Calculated properties

Compound  System  Method  Remark  ²H NMR quadrupolar coupling parameter C_Q [MHz]  Asymmetry ηQ of the quadrupole coupling tensor
reduced-density amorphous InGaZnO4 (ρ = 4.75 g cm⁻³)  H atom (of a hydroxyl; nearest O at 0.975 and 2.14 Å; its O has Zn at 2.09 Å (which has 4 O), Zn at 2.11 Å (4 O), In at 2.26 Å (6 O)) at interstitial H (charge +1; as a hydroxyl; nearest metals Zn at 2.4 Å, In at 2.5 Å, Zn at 2.6 Å, Ga at 3.3 Å and Ga at 3.7 Å)  HSE06 on r²SCAN geometries  such values missed their lab check, which had only other elements; a learned potential made the glass  0.273  0.02